Calculated properties

| crystal | case | functional | remark | result |
|---|---|---|---|---|
| surface decomposition of SiFI* to SiI* + F* on the Si termination of CoSi2(111) | - | harmonic transition-state theory on optB88-vdW//rev-vdW-DF2 | the same calculation in rev-vdW-DF2 missed its lab check on barriers | log10 of the forward rate constant in s⁻¹ (200 °C) 3.8; log10 of the forward rate constant in s⁻¹ (300 °C) 5.4; log10 of the forward rate constant in s⁻¹ (400 °C) 6.5; log10 of the backward rate constant in s⁻¹ (300 °C, per site at unit coverages) 7.5 |
| the gas-phase dissociative ionization e⁻ + SiH2Et → SiH2⁺ + C2H5 + 2 e⁻ | - | r²SCAN-D4//ωB97X-D3(BJ) | not checked against measurements | thermochemical threshold energy at 0 K 11.59 eV |
| borosilicate glass with a 4:15 molar ratio of boron to silicon (model composition Si30B8O72) | reaction B-O + HF → B-F + H-O of one molecule with one B-O bond, at one 1.37 Å bond between the attacked B (bonded to 3 O) and the leaving O (bonded to 1 B and 1 Si, bond angle 125°), selected for its low transition state | r²SCAN+rVV10 | not checked against measurements; the glass is a bond-switching model | energy of the molecule beside the bond before it reacts (relative to the free gas and the empty glass) -0.48 eV |
| surface reaction NiCl2* + H* ⟶ NiCl* + HCl* on the Ni/Si-terminated NiSi(111) slab | - | harmonic transition-state theory on RPBE//rev-vdW-DF2 | the saddle is only one stage's, and another may be higher; DFT didn't follow the whole path | log10 of the backward rate constant in s⁻¹ (300 °C, per site at unit coverages) 11.4 |
| tetragonal rutile tin dioxide | Al_{Sn}–v_{O} complex, charge +1, atom: Al with 5 O at 1.77 to 1.92 Å, part of the defect | HSE06 ΔSCF on r²SCAN geometries | such values missed their lab check, which had only other elements | core-level Al 2p binding-energy shift (relative to Al on Sn's site at charge -1) 0.63 eV |
| antiparallel ZrSe2 bilayer at the midpoint of the sliding path from AbC AcB to AbC BaC | +2% in-plane biaxial strain, sites labeled bottom to top, uppercase for anions and lowercase for cations | LDA | not checked against measurements | energy relative to AbC AcB stacking 12.37 meV per unit cell; interlayer spacing between the facing atomic planes 3.019 Å |
| Al(CH3CH(CH2)CH3)Cl(ad) dissociation to AlCl(ad) + CH3CH(CH2)CH3(ad) over Al3Ta(110) with Al termination | - | r²SCAN+rVV10//rev-vdW-DF2 | the same calculation in rev-vdW-DF2 missed its lab check; no saddle, and the path may rise further; the top lies below the separated reactants or products | energy of the proposed path's top above the adsorbed reactant 0.66 eV |
| amorphous SiCN:H with a hydrogen content of 39 at.% (simulation cell Si36N22C28H54) | one CH4 molecule, guest stationary in the most stable position of one cell, its centre 2.17 Å from the nearest atom of the empty glass, nearest guest–host pair H–H at 2.11 Å | r²SCAN+rVV10 | the glass is a bond-switching model | harmonic wavenumber of the guest with the glass held still (highest mode) 3130 cm-1; harmonic wavenumber of the guest with the glass held still (2nd highest mode) 3120 cm-1; harmonic wavenumber of the guest with the glass held still (3rd highest mode) 3120 cm-1; harmonic wavenumber of the guest with the glass held still (4th highest mode) 3000 cm-1; harmonic wavenumber of the guest with the glass held still (5th highest mode) 1540 cm-1; harmonic wavenumber of the guest with the glass held still (6th highest mode) 1540 cm-1 |
| bare Si(100), with buckled dimers (p(2×2)) | Si atom (bonded to F and 3 C) of intact adsorbed SiMe3F, coverage 0.85 per nm² | r²SCAN on r²SCAN+rVV10 geometries | at best metastable, as a reacted form is lower | Bader charge of Si (ground state) 2.88 e |
| GaN(0001), with three Cl for every four top Ga atoms | etch step *GaCl + HCl(g) → *GaCl-Cl + H (on 1 N) (HCl splitting its H-Cl bond), site with one N atom initially bonded to four Ga atoms (1.93, 1.94, 1.95, 1.98 Å), 1.05 nm² surface cell | ωB97M-V//r²SCAN+rVV10 | not checked against measurements; a higher saddle may lie on the way; a lower path may exist; the polar slab has an unscreened field; the saddle covers only a later part of the step | activation barrier (from the adsorbed state) 2.25 eV; transition-state energy (relative to the separated reactants) 2.06 eV; overall barrier (largest rise from any state to a later one) 2.25 eV |
| pristine (-111) facet of monoclinic-phase HfO2 | ordered monolayer of the carboxylic acid C9H18O2 (R-COOH → RCOO* + H*, R = octyl, H* on a surface anion), coverage 4.58 molecules nm⁻², 2 per surface cell | rev-vdW-DF2 | this kind of calculation missed its lab check | monolayer thickness (from the uncoated surface's top atom to the molecules', not counting H) 9.4 Å |
| wz-AlN | (0001)-oriented film, -1% biaxial strain | GGA-PBEsol | the same calculation in r2SCAN+rVV10 missed its lab check | electromechanical coupling kt² 5.7 % |
| clean (100)-oriented TiN surface | reaction HfCpCl3 → C5H4Cl3Hf* + H* (by C-H scission, with the H going to the surface's N; HfCpCl3 = trichloro(cyclopentadienyl)hafnium), cell footprint 1.16 nm², gas pressure set to 10 Pa | transition-state theory on optB88-vdW//r²SCAN+rVV10 | r2SCAN+rVV10 missed its lab check on sticking probabilities; with estimated vibrations | log10 of the rate constant of the reaction from the adsorbed state in s⁻¹ (250 °C) 3.1 |
| zinc-blende ZnS | Ge_{Zn} defect, ground-state configuration in each charge state | r²SCAN | not checked against measurements | transition level above valence band (+1/0) 1.20 eV; pressure coefficient of the transition level's height above the valence band (+1/0) 22 meV/GPa; pressure coefficient of the transition level's depth below the conduction band (+1/0) 36 meV/GPa |
| gaseous SnMe3(NCO) | name: (isocyanato)trimethyltin | ωB97X-D3(BJ) | - | Hirshfeld charge on the Sn atom 0.62 e; Hirshfeld charge on each methyl ligand -0.09 e; Hirshfeld charge on the isocyanato ligand -0.36 e |
| polar orthorhombic (Pca21) HfO2 with Ti on 6.25% of the cation sites | (111) film at +2% biaxial strain, one quasi-random Hf30Ti2O64 cell | GGA-PBEsol | not checked against measurements | lattice constant a 5.280 Å; lattice constant b 5.036 Å; lattice constant c 5.055 Å |
| SiH3N(CH3)2 bound to the Si-terminated (210) face of TiSi (unit cell with b < c < a) | - | rev-vdW-DF2 | - | longest Si-H bond length within the adsorbate 1.67 Å |
| wurtzite AlN with O on 6.25% of the anion sites and compensating vacancies on 2.08% of the cation sites | (0001) film at 0% biaxial strain, Al47N45O3 cell | r²SCAN+rVV10 | - | effective coordination number of Al 4.0; mean bond length of Al 1.882 Å; effective coordination number of N 4.0; mean bond length of N 1.886 Å; effective coordination number of O 3.0; mean bond length of O 1.818 Å |
| the gas-phase reaction Sc(acac)3 → Sc(CH3C(O)CHCO)(acac)2 + CH3 | acac: acetylacetonate | a collision-limit estimate on r²SCAN-D4//PBE0-D3(BJ) with Lindemann falloff | not checked against measurements | log10 of an upper bound on the rate constant in s⁻¹ (300 °C, in 100 Pa of N2) -12.6 |
| atomic F adsorbed on chlorinated α-Al2O3(0001), with 5.1 terminal Cl and 5.1 bridging OH per nm² | adsorbate density 0.73 nm^-2 | rev-vdW-DF2//r²SCAN+rVV10 | not checked against measurements; distant slab atoms move, so it may depend on the cell's size; at best metastable, as a reacted form is lower in r2SCAN+rVV10 | adsorption energy (negative if bound) -2.41 eV; adsorption energy (against half a free F2 molecule) -1.23 eV |
| adsorbed CH2OH on Mo(110) (cyclopentadienyl precoverage 2.3 nm⁻²) | surface cell area 1.75 nm² | rev-vdW-DF2 | this method missed its lab check on clean surfaces; the clean surface's cell may differ in width | change in adsorption energy from the clean surface (positive if weaker) 0.15 eV |
| amorphous InGaZnO_x (In/Ga/Zn molar ratio 5/1/3) | O atom (bonded to 1 In, 1 Ga and 2 Zn; 2.78 Å from the defect) at an O vacancy (charge 0; the missing O was bonded to 2 In, 1 Ga and 1 Zn; nearest metals Ga at 1.7 Å, Zn at 1.7 Å, In at 2.5 Å, In at 3.0 Å and Ga at 3.5 Å) | HSE06 on r²SCAN geometries | such values missed their lab check; a learned potential made the glass | quadrupole coupling C_Q of ¹⁷O -2.89 MHz |
| gas-phase reaction HfCpCl3 + HOSiH2OSiH2OH → Hf(OSiH2OSiH2OH)Cl3 + CpH | path: direct proton transfer from the second OH; second reactant: a molecular model of a pair of neighbouring silanols; surface modeled: silica | ωB97M-V//ωB97X-D3(BJ) | - | Eckart tunneling factor at the highest transition state (100 °C) 3.2; Eckart tunneling factor at the highest transition state (200 °C) 2; Eckart tunneling factor at the highest transition state (300 °C) 1.6; Eckart tunneling factor at the highest transition state (400 °C) 1.4 |
| gas-phase reaction RhCp(CO)(PH3) → RhCp(PH3) + CO | - | a collision-limit estimate on ωB97M-V//PBE0-D3(BJ) | not checked against measurements; unsure, as CCSD(T) disagrees; a species has a lower, rearranged form | log10 of an upper bound on the high-pressure rate constant in s⁻¹ (200 °C) -5.3; log10 of an upper bound on the high-pressure rate constant in s⁻¹ (300 °C) -1.1; log10 of an upper bound on the high-pressure rate constant in s⁻¹ (400 °C) 1.8 |